First-principles data

clean Ru(10$\bar{1}$0) surface after uptake of 4.4 Cl atoms/nm², removal of one surface atom as Ru(g), 0.92 nm² cell by r2SCAN+rVV10 (remark: not checked against measurements; an upper bound; its electronic state is in doubt; r2SCAN+rVV10's magnetism here may be an artefact) → E$_{rem}$, lowest value among the sites found, any ligands sourced from the surface 7.87 eV
HCl/hexagonal La$_{2}$O$_{3}$(0001) at 11.6 HCl nm⁻², from the clean surface, removal of one surface atom as H2O(g), 1.20 nm² cell by HSE06//r2SCAN+rVV10 (remark: not checked against measurements; a rebuilt layer, which a real surface needn't reach; an upper bound) → E$_{rem}$, lowest value among the sites found, any ligands sourced from the surface 1.07 eV
rearranged form of amorphous SiO2 with OH, after adsorbing 5.5 HCl per nm², removal of one surface atom as SiCl4(g), 1.45 nm² cell by rev-vdW-DF2//r2SCAN+rVV10 (remark: not checked against measurements; a rebuilt layer, which a real surface needn't reach; an upper bound; one patch of a glass that a learned potential made) → E$_{rem}$, lowest value among the sites found, any ligands sourced from the surface 1.69 eV